Simulation summary

Compound & Space group & Functional & Result \\
\hline
La1 P1 Zn5 & No. 123 & optB88-vdW & density of states within about 0.2 eV of the Fermi energy 0.589 states/eV per atom \\
BaSr5Mg2Ag4 & I4/mmm & PBEsol & volume per atom 31.1 Å3/atom \\